Simulation summary

r²SCAN on HSE06 geometries gives the Zr_La–Y_La complex in hexagonal lanthanum sesquioxide in P-3m1 (0 charge state, S = 1/2, symmetry close to Cs) (remark: this charge is never the stable one) a total lanthanum spin population of 0.38 electrons, a total oxygen spin population of 0.45 electrons, a total yttrium spin population of 0.00 electrons and a total zirconium spin population of 0.16 electrons.
r²SCAN on HSE06 geometries predicts that the N_O–La_Zr complex in m-zirconium(IV) oxide (S = 1/2 center of charge -1 and roughly C1 symmetry, on the O site coordinated by 4 Zr at 2.21 Å on average) (remark: this charge is never the stable one) has a total lanthanum spin population of 0.05 electrons, a total nitrogen spin population of 0.79 electrons, a total oxygen spin population of 0.17 electrons and a total zirconium spin population of -0.01 electrons.